DFT results

spinel Y₂MgS₄ (Fd3̄m, no. 227)
functional: PET-OMat-S+D3(BJ) (machine-learned potential)
formation energy: -2.03 eV per atom

rhombohedral Hf₂W₂C₃ (R3̄m, no. 166), neutral antisite C on the Hf sublattice, vs. pure elements, 28 atoms/cell
functional: GGA-PBE
formation energy: 1.91 eV